DFT results

HSE06 gives a (0001) film of Co3Pd (about 8 Å thick, with W for the outermost Pd) a calculated E_g of 0.00 eV. GAM predicts that the neutral P self-interstitial in In7N2PAs4 (space group Imm2) (supercell of 28 atoms) has a total spin moment per cell of 0.907 μB and a maximum local spin moment of 0.243 μB. Stillinger-Weber (force field) predicts that the (010) surface of Cd3S2Te (space group Fdd2) (6.4 Å film) has a surface energy per unit area of 0.74 J m⁻². PBEsol gives ZrAuZn2 (space group F-43m) a bulk modulus K of 133 GPa. r2SCAN predicts that a (10-10) film of MgZn2O3 (roughly 10 Å in thickness, a {211} face of the cubic parent, outermost zinc substituted with tin) has an electron affinity (EA) of 4.21 eV. r2SCAN predicts that neutral antisite Ni on the Mn sublattice in Ca3MnNiO6 (space group R-3c) (44-site supercell, all Δμ = 0 relative to the elemental phases) (remark: not the ground state) has an E_form of 3.39 eV. PBEsol gives the SnZnO2(0 1 0) surface (space group Pm) (8.5 Å thick film) a surface energy per unit area of 0.62 J m⁻². HSE06 gives the Ir2Rh(0 0 1) surface (space group I4_1/amd) (11.4 Å thick film) a calculated E_g of 0.00 eV. HSE06+D3(BJ) gives the neutral Te self-interstitial in Ti2SbTe2 (space group R-3m) (35-site supercell, all Δμ = 0 relative to the elemental phases) (remark: doubtful: it includes the strain energy of another functional's geometry) an E_form of 1.02 eV. r2SCAN gives the cadmium diarsenide(0 0 1) surface (space group P2_1/c) (8.2 Å thick film) a VBM depth below vacuum of 4.71 eV. MACE-MPA-0 (machine-learned potential) gives the Ti2Pt3Zn2(10-11) surface (space group R-3m) (11.2 Å thick film) a surface energy per unit area of 1.58 J m⁻². optPBE-vdW predicts that MgTi2Mo (space group P4/mmm) has an elastic stiffness c13 of 63.48 GPa, an elastic stiffness c33 of 93.28 GPa, an elastic stiffness c44 of 17.60 GPa, a Poisson's ratio (Voigt–Reuss–Hill average) of 0.353, a polycrystalline longitudinal sound velocity of 5.111 km/s and a polycrystalline transverse sound velocity of 2.434 km/s. HSEsol+SOC gives the BiSO(1 0 0) surface (space group I4/mmm) (3.9 Å thick film) a calculated E_g of 2.25 eV. r2SCAN predicts that a neutral Sb monovacancy in Al4As3Sb (space group Amm2) (48-site supercell, all Δμ = 0 relative to the elemental phases) has an E_form of 3.31 eV. HISS gives the VPd5(0 1 0) surface (space group Cmmm) (11.4 Å thick film) (remark: doubtful: it includes the strain energy of another functional's geometry) a surface energy per unit area of 1.29 J m⁻². r2SCAN gives MgScCuZn (space group F-43m) an a-axis lattice constant of 6.437 angstrom, a ρ_calc of 4.935 g/cm3, a mean nearest-neighbour (NN) spacing of 2.787 angstrom and a shortest nearest-neighbor distance of 2.787 angstrom. r2SCAN+rVV10 gives MgSnGe2O6 (space group R3) a m_e* of 0.34 m_0. HSE06 gives a substitutional Li impurity at the Mg site in MgGd3O (space group R-3m) (1-in-6 replacement) a maximum local spin moment of 7.149 μB. optPBE-vdW predicts that Cs2KMoBrCl5 (space group I4mm) has a maximum local spin moment of 2.440 μB and an excess enthalpy over a mechanical mixture of Fm-3m Cs2KMoBr6 and Fm-3m Cs2KMoCl6 of 2.104 meV per atom. HSE06+D3 gives a sheet of mercury dibromide (space group P-3m1) (2-layer) a VBM depth below vacuum of 7.73 eV. PET-MAD-S 1.6 (machine-learned potential) predicts that MgZnCdS2Se (space group Cc) has a VRH shear modulus G of 21.08 GPa, a Young's modulus (Voigt–Reuss–Hill average) of 56.62 GPa, a highest Γ-point phonon frequency of the simulation cell of 342.8 cm⁻¹, an excess enthalpy over a mechanical mixture of Cmc21 Mg2CdS2Se and Cmc21 Zn2CdS2Se of 3.842 meV per atom, a Poisson's ratio (Voigt–Reuss–Hill average) of 0.343 and a polycrystalline longitudinal sound velocity of 4.653 km/s. HSE06 gives the Ta3Mo5(1 0 0) surface (space group I4/mmm) (4.5 Å thick film) (remark: doubtful: it includes the strain energy of another functional's geometry) a surface energy per unit area of 3.12 J m⁻². r2SCAN predicts that a neutral Y monovacancy in YPd7 (space group Fm-3m) (supercell of 32 atoms) (remark: doubtful) has an average DOS within approximately ±0.4 eV of the Fermi level of 1.133 states/eV per atom. PBEsol+D3(BJ) predicts that a substitutional Se impurity at the N site (site 1 of 2) in trimagnesium dinitride (space group Ia-3) (1-in-16 replacement) (remark: doubtful: it includes the strain energy of another functional's geometry) has a substitution energy E_sub of 1.99 eV. r2SCAN-L gives Nb3V8Ru (space group R3m) an average DOS within approximately ±0.4 eV of the Fermi level of 0.893 states/eV per atom. PBEsol gives Hf2ZrO (space group Pnna) a lowest Γ-point phonon frequency excluding acoustic modes (imaginary reported as negative) of 72.43 cm⁻¹. HSEsol gives a substitutional Pt impurity at the Sn site in Cu3Sn (space group P6_3/mmc) (1-in-6 replacement) an average DOS within approximately ±0.4 eV of the Fermi level of 0.235 states/eV per atom. HSE06 gives a neutral C vacancy (site 2 of 3) in Si5C3 (space group P3m1) (32-atom cell, Si-rich) (remark: doubtful: it includes the strain energy of another functional's geometry) an E_form of -1.02 eV. PET-OMat-S (machine-learned potential) predicts that Ti4C2GeSn (space group P-6m2) has a bulk modulus K of 142 GPa. PBEsol predicts that the Sr2PtZn(1 0 0) surface (space group P2_1/m) (17.3 Å thick film) has a work function of 3.01 eV. HSE06 gives Sc3Ni8In (space group R3m) an average DOS within approximately ±0.4 eV of the Fermi level of 0.552 states/eV per atom. HSE06 gives CdZnS2 (space group I-42d) a mean atomic volume of 22.5 Å³ per atom.